Simulation summary

With r2SCAN+rVV10, we obtain for Sb replacing Te (Sb_Te) in PbSnSe₂Te in #160 (1 in every 7 substituted) a density of states within about 0.4 eV of the Fermi energy of 0.381 states/eV per atom.